Calculated properties

* Pd<sub>8</sub>GeSi<sub>7</sub> [Cm], on the lattice of Ni8GeSi7: r2SCAN DOS within ~0.4 eV of E<sub>F</sub> 0.196 states/eV per atom